Computed values

Task: estimate the r²SCAN on r²SCAN+rVV10 geometries result for a surface Mo atom (bonded to 10 Mo, and to Ru of the adsorbate; level with the adsorbate-free surface's top heavy atom; one of 2 alike) beside intact adsorbed Ru(EtCp)2 on bare Mo(110) surface (coverage 0.89 per nm²) (remark: partly dissociated, with a bond stretched by over 18%).
Answer: Bader charge of Mo (ground state) 0.08 e and Bader charge of Mo (with the core hole, counting its charge) -0.35 e

Q: What does r2SCAN give for C on S's site in 2H-MoS2 (space group P63/mmc) (2H polytype, at the measured lattice, charge -2)?
A: The Bader charge of Mo (mean over 3 atoms 2.0 Å from the defect's centre) is 1.31 e, the Bader charge of S (one atom 2.8 Å from the defect's centre) is -0.65 e, the Bader charge of S (mean over 6 atoms 3.2 Å from the defect's centre) is -0.67 e, the Bader charge of Mo (mean over 3 atoms 3.8 Å from the defect's centre) is 1.25 e and the Bader charge of S (mean over 2 atoms 4.0 Å from the defect's centre) is -0.62 e.

Task: estimate the r²SCAN on r²SCAN+rVV10 geometries result for a Mo atom (in ClMoO2; bonded to 2 O and Cl, and to O of the surface) of the adsorbed product of the step MoO2Cl2 → MoO2Cl* + Cl* on pristine bixbyite-type In2O3(111) (coverage 0.56 per nm²) (remark: the product may have lower forms).
Answer: Bader charge of Mo (ground state) 2.58 e

Task: estimate the r²SCAN on r²SCAN+rVV10 geometries result for a Mo atom (in ClMoO2; bonded to 2 O and Cl, and to O of the surface) of reacted MoO2Cl2 (split into ClMoO2 (on Ga and O) and Cl (on Zn)) on pristine surface of amorphous InGaZnO4 (coverage 0.86 per nm²) (remark: one small patch, and a learned potential made the glass; other products may be lower).
Answer: Bader charge of Mo (ground state) 2.56 e

Q: What does r²SCAN on r²SCAN+rVV10 geometries give for a Mo atom (in ClMoO2; bonded to 2 O and Cl, and to 2 O of the surface) of the adsorbed product of the step O-H* + MoO2Cl2 → O-MoO2Cl* + HCl on amorphous HfO2 with 6.7 OH per nm² (coverage 0.84 per nm²) (remark: one small patch, and a learned potential made the glass; the product may have lower forms; less sure, as electrons probably drifted into a level that the hole pulls down)?
A: The Bader charge of Mo (with the core hole, counting its charge) is 2.34 e and the adsorbate's gain of Bader electrons with the core hole (which overstates the charge transfer) is 0.57.

Q: What does r2SCAN give for a Mo atom (bonded to 14 Mo at 2.68 to 3.24 Å; 4.4 Å into the electrode from the electrode's outer plane) in a stack of amorphous Al2O3 sandwiched between Mo(110) electrodes with 6.2 additional O atoms/nm² (remark: one small model of the interface; the stack has a lower, rebuilt form)?
A: The Bader charge of Mo (ground state) is 0.02 e.

Q: What does r²SCAN on r²SCAN+rVV10 geometries give for a Mo atom (bonded to 6 F) of intact adsorbed MoF6 on bare W(110) (coverage 0.88 per nm²) (remark: partly dissociated, with a bond stretched by over 18%; at best metastable, as a reacted form is lower)?
A: The Bader charge of Mo (ground state) is 2.20 e, the Bader charge of Mo (with the core hole, counting its charge) is 1.89 e, the local spin moment of Mo (ground state) is 1.02 μB, the local spin moment of Mo (with the core hole) is 1.64 μB and the adsorbate's gain of Bader electrons with the core hole (which overstates the charge transfer) is 1.12.

Task: estimate the r2SCAN result for an extra Mo atom in amorphous TiB2 (relaxed from the largest voids, mean over sites) (remark: a learned potential made the glass).
Answer: Bader charge of Mo (at rest) 0.52 e, Bader volume of Mo (at rest) 14.5 Å³, magnetic moment of Mo (at rest) 0.0 μB and distance from Mo to its nearest atom (at rest) 2.17 Å

Q: What does r2SCAN give for Mo_i migration in hexagonal niobium mononitride (space group P-6m2)?
A: The Bader charge of Mo (at the transition state) is 0.60 e, the magnetic moment of Mo (at the transition state) is 0.0 μB, the relaxation volume (at the transition state) is 25.3 Å³, the shortest Mo-N distance (at the transition state) is 1.85 Å and the shortest Mo-Nb distance (at the transition state) is 2.17 Å.